First-principles data

According to PBE, RbCrCl₃ (C2/c) has a mass density of 2.85 g/cm^3, a decomposition energy ΔEd (compound minus competing phases) of 56 meV atom⁻¹ and a cohesive energy of 3.26 eV/atom.
At the r²SCAN level, Ba₂Mn₂GeAs₃ (Pm) shows a mass density of 5.56 g/cm^3, a decomposition energy ΔEd (compound minus competing phases) of 82 meV atom⁻¹, a cohesive energy of 3.76 eV/atom and a total DOS at the Fermi energy of 0.10 per eV per atom.
At the r²SCAN level, Zr5CuP3 (Amm2) shows a mass density of 6.48 g/cm^3, a decomposition energy ΔEd (compound minus competing phases) of 124 meV atom⁻¹, a cohesive energy of 5.78 eV/atom and a total DOS at the Fermi energy of 0.44 per eV per atom.
According to PBE, Ta₃C₂ (R3̄m) has a mass density of 14.62 g/cm^3, a cohesive energy of 8.65 eV/atom and a total DOS at the Fermi energy of 0.27 per eV per atom.
According to r²SCAN, ZnTiN₂ (I4₁/amd) has a mass density of 5.96 g/cm^3, a decomposition energy ΔEd (compound minus competing phases) of 134 meV atom⁻¹ and a cohesive energy of 4.86 eV/atom.
According to r²SCAN+U, FeVO(PO₄) (C2/c) has a mass density of 4.04 g/cm^3 and a decomposition energy ΔEd (compound minus competing phases) of 3 meV atom⁻¹.
At the r²SCAN level, Rb₂GaAlH₄ (Pmma) shows a mass density of 2.73 g/cm^3, a decomposition energy ΔEd (compound minus competing phases) of 12 meV atom⁻¹ and a cohesive energy of 2.43 eV/atom.
At the r²SCAN+U level, CoV2O6 (C2) shows a mass density of 2.86 g/cm^3.